Calculated properties

CsPbBr3 in Amm2 by PBE+D3(BJ) (remark: doubtful: it includes the strain energy of another functional's geometry) => energy relative to the Pnma structure 17.00 meV/atom
O2Ti (anatase) by GFN1-xTB (tight binding) => energy relative to the Pnma structure -56.21 meV/atom
SnS in P63mc by LDA (remark: doubtful: it includes the strain energy of another functional's geometry) => energy relative to the Pnma structure 212.9 meV/atom
PtSi in F-43m by PBE (remark: doubtful: it includes the strain energy of another functional's geometry) => energy relative to the Pnma structure 264.1 meV/atom